Compound & System & Theory & Remark & Stable charge with the Fermi level at the VBM of Ge [e] & Stable charge with the Fermi level at the CBM of Ge [e] \\
\hline
interstitial H near the Ge(001)/Al$_2$O$_3$ interface & 0.9 Å into the amorphous Al2O3 from interface 1, the upper (001) face of Ge against Al2O3, bonded to 1 O at charge +1, bonded to 1 O at charge -1 & TASK & one site in one model; shallow levels aren't counted; includes a wider rearrangement of the stack; the H stays a proton, with its electrons on the stack's own atoms & 1 & -1 \\
Ge vacancy near the SiO$_2$/Ge(001) interface & Δz = 4.9 Å into Ge from interface 1, site with coordination 4 (all Ge) & TASK & one site in one model; shallow levels aren't counted & -1 & -3 \\
Ge dangling bond (backed by two O and one Ge) with P in place of the Ge near the interface of GeO2 on Ge(001) (model 2) & depth in a-GeO$_2$ = 1.2 Å, relative to interface 1 & hybrid DFT (HSE06) & one site in one model; shallow levels aren't counted; the defect moves or rebonds away from this site; its depth differs with its charge & 2 & 0.00 \\